Calculated properties

Q: What does PBEsol give for LuScTa2O8 in I-4m2?
A: The theoretical band gap is 3.99 eV.

Q: What does PBEsol give for tetragonal SrAuAl3 in I4mm?
A: The minimum optical phonon frequency ω_min at the Γ point (imaginary modes negative) is 93.38 cm^-1, the phonon-limited in-plane resistivity ρ_ab at 300 K is 12.80 μΩ cm, the phonon resistivity ρ_ph parallel to c at T = 300 K is 13.86 μΩ cm, the electron-phonon coupling strength λ is 0.342 and the electronic MFP λ_e (T = 300 K) is 10.80 nm.